Calculated properties

With hybrid DFT (HSE06), we obtain for Ge_Al in BaCuZnAl (space group R3m, rhombohedral) (site fraction 1/8) a density of states within about 0.4 eV of the Fermi level of 0.439 states/eV per atom.
With hybrid DFT (HSE06), we obtain for a neutral Se-on-Sn antisite (site 3 of 3) in CdSn5Se6 (space group C2/m) (36-atom cell) a calculated widest gap near the Fermi level of 0.532 eV and a calculated gap between filled and empty levels of 0.000 eV.
Calculations on Au7Ag6 (space group R-3m, rhombohedral) with rMS-RPBEl yield a density of states within about 0.4 eV of the Fermi level of 0.258 states/eV per atom.
With DFT (PBEsol), we obtain for NbWAl6 (space group C2/m) a density of states within about 0.2 eV of the Fermi level of 0.431 states/eV per atom.
Calculations on Cd_Zn (site 1 of 3) in Sr2Ag3Zn4Sn (space group C222, orthorhombic) (site fraction 1/12) with SG4 yield a density of states within about 0.4 eV of the Fermi level of 0.452 states/eV per atom.
Calculations on Cr_Fe in BaLa2FeS5 (space group I4/mcm, tetragonal) (site fraction 1/4) with r2SCAN+rVV10 (remark: doubtful: it includes the strain energy of another functional's geometry) yield a substitution energy of -0.26 eV.
Calculations on C_O (5-fold site) in Ca2SnO4 (dicalcium stannate) (space group Pbam, orthorhombic) (site fraction 1/32) with rev-vdW-DF2 yield a net spin moment of the cell of 2 μB and a largest spin moment on one atom of 0.789 μB.
Calculations on a (100) slab of CdHg2Zn2Se5 (space group I-4m2, tetragonal) (8.3 Å slab) with HISS yield a calculated band gap of 2.05 eV.
Calculations on a (100) slab of Y4Ru3Ni (space group I4/mmm, tetragonal) (11.9 Å slab) with DFT (PBEsol) yield a density of states within about 0.2 eV of the Fermi level of 0.751 states/eV per atom.
With DFT (PBEsol), we obtain for VFe2PdPt5 (space group Fmm2, orthorhombic) (remark: doubtful) a calculated band gap of 0.00 eV.
With DFT (r2SCAN), we obtain for Mn_Ge^{×} (site 3 of 4) in ScMn6GaGe5 (space group P-6m2, hexagonal) (39-site supercell) a mean outward shift of the defect site's first shell of neighbours of 0.089 Å and a largest shift of a host atom of 0.110 Å.
With hybrid DFT (HSE06), we obtain for the (110) surface of Zr4NbPd3 (space group P4/mmm) (4.8 Å film) (remark: doubtful: it includes the strain energy of another functional's geometry) a surface energy of 1.61 J/m².